1. tetragonal ordered AlP₀.₅As₀.₅ (P4̄m2), -3% biaxial strain in the (110) plane, other dimensions held: DFT (r2SCAN) avg. NN distance rNN 2.358 Å, shortest Al–neighbor distance in the first coordination shell 2.338 Å, longest Al–X distance (X = first-shell neighbor) 2.393 Å
2. tetragonal Cu₂CdSnSe₄ (copper cadmium tin selenide) (I4̄2m), on the lattice of Cu2ZnSnSe4: DFT (r2SCAN) avg. NN distance rNN 2.419 Å, mean bond length between the Cd site and its 4 nearest neighbours 2.605 Å